{"compound": "Cd2CsP2Rb", "space_group": "P4mm", "method": "PET-MAD-S 1.6+D3(BJ) (machine-learned potential)", "shear modulus (Hill average) [GPa]": 17.58, "Young's modulus (Hill average) [GPa]": 43.73, "elastic constant C11 [GPa]": 64.33, "elastic constant C12 [GPa]": 11.40, "elastic constant C13 [GPa]": 17.15, "elastic constant C33 [GPa]": 39.64}
{"compound": "Se3Sn2TeZn2", "space_group": "Cm", "method": "PET-OMAD-S (machine-learned potential)", "shear modulus (Hill average) [GPa]": 15.27, "Young's modulus (Hill average) [GPa]": 40.27, "Poisson's ratio (Hill average)": 0.319, "longitudinal speed of sound in a polycrystal [km/s]": 3.200, "transverse speed of sound in a polycrystal [km/s]": 1.651, "elastic Debye temperature [K]": 183.1}